MACE-MPA-0 (machine-learned potential) predicts that Co3AgC [Pm-3m] has a ΔEf of 0.2 eV per atom. GGA-PBEsol gives La2Au4Zn3Cd [C222] a ΔEf of -0.5 eV per atom. GGA-PBEsol gives Sr₃CaAu₂Sb₂ (strontium calcium gold antimonide) [#115] a ΔEf of -0.9 eV per atom. GGA-PBEsol predicts that Ca₅Se₄Te [#87] has a ΔEf of -2.0 eV per atom. GGA-PBEsol gives Y₂ZnIn intermetallic [#123] a ΔEf of -0.5 eV per atom. GGA-PBEsol predicts that NbZnCu₄ intermetallic [#216] has a ΔEf of 0.1 eV per atom. r2SCAN+rVV10 predicts that Sc₄YAlN₆ (scandium yttrium aluminum nitride) [#38] (remark: doubtful: it includes the strain energy of another functional's geometry) has a ΔEf of -2.0 eV per atom. MS1 predicts that HfZrV₁₀ intermetallic [#12] (remark: doubtful: it includes the strain energy of another functional's geometry) has a ΔEf of 0.1 eV per atom.